Computed values

Within r²SCAN, Re₅RuB₂ in Amm2 is found to have a reflectance at 58.4 nm by TDDFT of 41.3 %, a reflectance at 30.4 nm by TDDFT of 0.57 %, a depth of absorption at 58.4 nm by TDDFT of 4.2 nm and a depth of absorption at 30.4 nm by TDDFT of 34.2 nm.